{"formula": "TlGaSTe", "sg": "P3m1", "case": "biaxially strained by +1% in the (0001) plane", "xc": "LDA", "density of states N(E) averaged over approximately EF ± 0.2 eV [states/eV per atom]": 0.102}